alpha-quartz silica (P3₂21) by r²SCAN → energy of formation -3.02 eV per atom [experiment: formation enthalpy -910.94 kJ/mol (alpha, 298 K)]
trigonal HfZr₂N₃ (P3̄m1) by r²SCAN → energy of formation -1.94 eV per atom
TaIr (Pmma) by r²SCAN → energy of formation -0.64 eV per atom
tetragonal Nb₃Ga₂ (P4/mbm) by r²SCAN → energy of formation -0.45 eV per atom
orthorhombic IrTaO₄ (Cmmm) by r²SCAN → energy of formation -2.02 eV per atom
LiSc3O4 (Pm-3m) by r2SCAN+rVV10 → energy of formation -3.27 eV per atom
hexagonal La₂Si₃O₉ (P6₃/m) by r2SCAN0 → energy of formation -3.43 eV per atom
orthorhombic Mo₃Rh₄ (Cmcm) by r²SCAN → energy of formation -0.22 eV per atom
orthorhombic dinickel silicide, no spin by r²SCAN → energy of formation -0.53 eV per atom [experiment: Ni2Si (orthorhombic, Pnma): formation enthalpy -34.1 kcal/mol (298 K)]
tetragonal AgZn₂AlS₄ (I4̄2m) by r2SCAN+rVV10 → energy of formation -0.93 eV per atom
hexagonal ZrNiIr (P6₃/mmc) by r²SCAN → energy of formation -0.71 eV per atom
triclinic ZrCd₇Sn₈Sb₈As₈ (P1) by r2SCAN+rVV10 → energy of formation -0.09 eV per atom